Calculated properties

formula	system	theory	remark	E_des of the gaseous product [eV]
amorphous SiO2 surface with 1.4 free OH/nm²	etch step (*O)2Si(OH)2 + H2O(g) + H2O(g) → (*O)Si(OH)3 + *OH + H2O(g) (H2O breaking the Si-O back bond, with a second H2O as the proton's relay; once the site has reacted with 1 H2O), at the silicon atom originally bound to oxygen at 1.61, 1.63, 1.63 and 1.64 Å, with the 1.61 Å bond being cleaved, 1.45 nm² slab model	RPBE//r2SCAN+rVV10	not checked against measurements; a better way to the gas may need less; one patch of a glass that a learned potential made; one site of one small amorphous model; the surface is metastable, as it has a lower form	0.03